Si1 Zr1 (space group Cmcm), Zr excess of 0.2 at.%
functional: r²SCAN + dilute-defect thermodynamics
remark: this method missed its lab check on diffusion in compounds; a lower path may exist
apparent activation energy for b-axis diffusion at 300 °C, Zr interstitial mechanism, formation plus migration: 7.83 eV